DFT results

- GaP (F-43m) with C on 6.25% of the P sites (1.5×10²¹ cm⁻³), periodic array of neutral dopants, at the undoped r2SCAN lattice, no spin-orbit coupling: DFT-r2SCAN (remark: not checked against measurements) position of the L conduction-band minimum relative to Ec before doping 0.186 eV, doping shift ΔEL − ΔEc of the CB valley at L relative to the band edge -0.056 eV, conduction band energy at the Γ point with respect to the CBM in the pristine host 0.485 eV
- heavily doped GaAs (F-43m) with 1.56% substitution of Ga by Sc ([Sc] = 3.4×10²⁰ cm⁻³), neutral dopants in a periodic supercell, undoped r2SCAN lattice parameters, without SOC: TASK on r2SCAN geometries (remark: not checked against measurements) position of the L conduction-band minimum relative to Ec before doping 0.338 eV, doping shift ΔEL − ΔEc of the CB valley at L relative to the band edge -0.010 eV